formula  symmetry  system  theory  remark  result
GaN  -  hydrogen-iron pair (H$_\text{i}$–Fe$_\text{Ga}$), net spin moment: 5 μB for charge +1, 4 μB for charge 0, metastable defect configuration for charge 0  HISS  a lower electronic state was found; from an extrapolated curve; such barriers missed their lab check, and real ones can be far lower  ΔE$_b$ for electron capture, q = +1 (classical, from potential energy curves along the configuration coordinate) 0.61 eV
uncovered (110) face of tungsten  -  Cl atom (in Cl2Ti; bonded to Ti, and to W of the surface; one of 2 alike) of the adsorbed product of the step TiCl3* → TiCl2* + Cl* (earlier: TiCl4 dissociates at its bond to Cl), 0.88 nm⁻² coverage  RPBE ΔSCF on r2SCAN+rVV10 geometries  not checked against measurements; the product may have lower forms  BE(Cl 2p3/2) + Φ(adsorbate-free surface) − BE(Cl 2p3/2, Cl bonded to Ti in TiCl$_4$ gas) -2.29 eV
cubic BAs  F$\bar{4}$3m  hydrogen-silicon pair (H$_\text{i}$–Si$_\text{As}$), most stable geometry for each charge state  HSE06  the pair may not be bound; a charge isn't stable at this strain; not checked against measurements  Fermi level above E$_V$ at which the stable charge state changes between 0 and -2, for a hydrostatic volume change of -1.5% 1.816 eV; thermodynamic transition level 0/-2 above the valence band edge for -2% biaxial strain on (001), in the most stable defect orientation 1.716 eV; ε(0/-2) − E$_{VBM}$ for the lowest-energy orientation under [110] uniaxial stress at -1% strain 1.743 eV; ε(0/-2) − E$_{VBM}$ for the lowest-energy orientation under [110] uniaxial stress at +1% strain 1.766 eV
amorphous In-Zn oxide (In:Zn = 1:2)  -  O vacancy (charge +2)  r²SCAN  not checked against measurements; a learned potential made the glass; with the core hole its sign may differ; some sites aren't minima in HSE06; some sites include a lasting rearrangement of the glass  1σ dispersion of the initial-state O 1s binding energy shift among 31 sites, averaged per site over O within 4 Å of the defect, relative to the same atoms without the defect 0.12 eV
Ge (001) (2×1 phase, Cl-capped elsewhere)  -  band of the Ge-Si stretch of SiH3 bonded to Ge (one mode per cell) at the reacting site after the step SiH4(g) → SiH3* + H* (at the two atoms of one dimer (bare Ge and bare Ge)), cell covering 2.6 square nanometres  GGA-PBEsol  the product may have lower forms  average bond length for the stretching mode 2.400 angstrom
zinc-blende CdTe  F-43m  Pb on Cd's site, net spin 1 μB at charge +1 and 0 μB at charge 0  HISS  this method missed its lab check  (+/0) thermodynamic transition level above the valence band edge 0.58 eV; (+/0) thermodynamic transition level below the conduction band edge 1.27 eV
gas-phase abstraction Co(Me-amd)2 + CH3 → Co(CH3NC(CH3)NCH2)(Me-amd) + CH4  -  Me-amd: N,N'-dimethylacetamidinate  ωB97X-D3(BJ)  spin-contaminated  Hirshfeld partial charge on the Co atom of the first product 0.28 e
Q³ α-cristobalite SiO$_2$(101) surface (4.9 SiOH nm⁻²)  -  band of the O-H stretch of hydrogen-bonded OH bonded to Si (the 3rd highest in wavenumber of 3 such; one mode per cell) at the reacting site after the step O-SiMe3* + Sn(NMe2)4 → O-Sn(NMe2)3* + SiMe3(NMe2) (earlier: SiMe3(NMe2) binds at O-H and loses NMe2 as HNMe2), cell covering 1.6 square nanometres  r2SCAN+rVV10  such values missed their lab check in r2SCAN+rVV10; the product may have lower forms  harmonic vibrational wavenumber ν̃ 2909 cm^-1; harmonic wavenumber after deuteration (H → D) 2116 cm^-1